Computed values

- Ag2InY3 in P4/mmm: DFT-r2SCAN ρ_ph(300 K) in the ab plane 36.44 micro-ohm cm, ρ_ph(300 K) along c 45.21 micro-ohm cm, λ_e-ph 0.394, conduction-electron mean free path at 300 K 4.475 nm
- Co5Mo2Pt in Amm2: SevenNet-0 (machine-learned potential) arithmetic mean of the Voigt and Reuss shear moduli 64.61 GPa, E_VRH 179.1 GPa, highest Gamma-point phonon wavenumber of the calculated cell 249.5 cm⁻¹, excess enthalpy over a mechanical mixture of P63/mmc MoCo3 and P63/mmc MoPt3 1.322 meV/atom, VRH Poisson's ratio 0.386, polycrystalline longitudinal sound velocity 5.507 km/s
- HgMgO4Zn2 in P3m1: HSE03 conduction-band effective mass 0.25 m0
- LaLiOSe in P4/nmm: MS1 volume 19 A^3/atom
- 3R-niobium disulphide, [11-20], [0001] shear strain component = +4.5%: HSE06+D3(BJ) lowest ω_opt(Γ) (< 0 if imaginary) 233.6 cm⁻¹
- Al3Hf2W in R-3m: DFT-r2SCAN (remark: without LO-TO splitting) highest-frequency Γ mode without LO–TO splitting 494 cm⁻¹
- Li4CuNBrCl in Imm2: DFT-r2SCAN volume 16 A^3/atom
- rock-salt MgSe in Fm-3m, +4.5% biaxial strain in the (110) plane, other dimensions held: M06-HF calculated electronic band gap 7.0 eV; vs experiment: unstrained MgSe (zincblende, F-43m): band gap = 4.0 eV
- IrNaSe2 in R-3m: DFT-PBEsol formation energy -0.6 eV per atom
- AgSSeY in Cmm2, uniaxial strain ε = +2.25% along [010]: r2SCAN+D3(BJ)-ATM volume 23 A^3/atom
- Si7C in Amm2, -3% biaxial strain in the (010) plane, other dimensions held: GFN1-xTB (tight binding) electronic density of states near the Fermi level (within about 0.2 eV) 0.179 states/eV per atom, E_strained − E_unstrained 23.41 meV/atom, average of the two in-plane principal stresses (tension taken as positive) -6.955 GPa
- Rb4PdPtSe4 in C2/m: DFT-r2SCAN conduction-band effective mass 0.67 m0